RPBE ΔSCF on r2SCAN+rVV10 geometries gives a surface Co atom (bonded to 9 Co, and to Zn of the adsorbate; level with the adsorbate-free surface's top heavy atom; one of 3 alike) beside the adsorbed product of the step ZnEt2 → ZnEt* + Et* on clean Co(0001) (surface coverage 1.19 nm⁻²) (remark: its lab check passed, but had no case like this; its calibration, in a metal, may not carry over; the product may have lower forms; about the mean of a spin-split line) a Co 2p3/2 binding energy (referenced to the Fermi level, calibrated to one measured line) of 778.18 eV.